First-principles data

r²SCAN predicts that FeMo$_3$S$_4$ in P-1, triclinic (remark: without LO-TO splitting) has a highest-frequency Γ mode without LO–TO splitting of 406 cm^-1.